Simulation summary

At the r²SCAN+rVV10 level, L21 Fe₂TiSi shows a mass density of 6.97 g/cm^3, an energy above the lowest-energy combination of other phases of -50 meV atom⁻¹ and a cohesive energy of 5.45 eV per atom.

At the DFT (r2SCAN) level, niobium gallium carbide MAX phase shows a mass density of 7.69 g/cm^3, an energy above the lowest-energy combination of other phases of -16 meV atom⁻¹, a cohesive energy of 6.43 eV per atom and a total DOS at the Fermi energy of 0.43 per eV per atom. In experiments on Nb2GaC (P63/mmc), the density is 7.73 g/cm³.

At the r²SCAN+rVV10 level, orthorhombic Nb₃P₂ [Pnma] shows a mass density of 7.15 g/cm^3, an energy above the lowest-energy combination of other phases of 34 meV atom⁻¹, a cohesive energy of 6.48 eV per atom and a total DOS at the Fermi energy of 0.51 per eV per atom.

At the r²SCAN+rVV10 level, orthorhombic potassium stannate (K₂SnO₃) [Pnma] shows a mass density of 3.96 g/cm^3, an energy above the lowest-energy combination of other phases of 14 meV atom⁻¹ and a cohesive energy of 4.14 eV per atom. Experiment gives K2SnO3 (Pnma) a density of 3.83 g/cm³ (X-ray density, X-ray diffraction).

At the r²SCAN+U level, monoclinic tantalum dioxyfluoride (TaO₂F) [C2/c] shows a mass density of 6.62 g/cm^3 and an energy above the lowest-energy combination of other phases of 159 meV atom⁻¹.

According to DFT (r2SCAN), rhombohedral Ba₄OF₃ [R3̄m] has a mass density of 5.84 g/cm^3, an energy above the lowest-energy combination of other phases of 263 meV atom⁻¹, a cohesive energy of 4.49 eV per atom and a total DOS at the Fermi energy of 0.41 per eV per atom.

At the DFT (r2SCAN) level, pyrochlore Y2Ti2O7 [Fd-3m] shows a mass density of 4.98 g/cm^3, an energy above the lowest-energy combination of other phases of 8 meV atom⁻¹ and a cohesive energy of 7.04 eV per atom. Experimentally, it has a density of 5030 kg/m³.

According to r²SCAN+U, ilmenite CdSnO3 [R-3] has a mass density of 7.13 g/cm^3 and an energy above the lowest-energy combination of other phases of 1 meV atom⁻¹. Measurements on CdSnO3 (perovskite type, Pnma) find a density of 7.615 g/cm³ (X-ray cell volume).